MnCo3 (No. 71), (100) surface
functional: r2SCAN meta-GGA
work function Φ: 3.81 eV